Al(CH$_3$)$_2$I/Cu(111) adsorption system / rev-vdW-DF2 / minimum bond length from adsorbed-species aluminum to surface copper: 2.64 angstrom / minimum bond length from adsorbed-species iodine to surface copper: 2.76 angstrom / intramolecular Al–C bond length of the adsorbed species: 1.98 angstrom / intramolecular Al–I bond length of the adsorbed species: 3.04 angstrom